Simulation summary

(001) SnS₂ surface (space group Fd3̄m), 5.2 Å film by PET-OMat-S+D3(BJ) (machine-learned potential) → surface energy 0.50 J/m²
(001) rock-salt TiN surface (space group Fm3̄m), 19.1 Å film by PET-OMat-S (machine-learned potential) → surface energy 1.10 J/m²
BeZn2S2Se (space group P3m1), (11-20) surface, 7.5 Å film by r2SCAN → surface energy 0.38 J/m²
(001) α-TeO₂ surface, 5.6 Å film by PBEsol → surface energy 0.97 J/m²